First-principles data

Task: estimate the PET-MAD-S 1.6 (machine-learned potential) result for BaBF5 (Pmn21, No. 31) (remark: without LO-TO splitting).
Answer: top optical phonon 1158 cm⁻¹

Q: What does PET-OMat-S (machine-learned potential) give for RuNi2Cu (R3m) (remark: without LO-TO splitting)?
A: The top optical phonon is 281 cm⁻¹.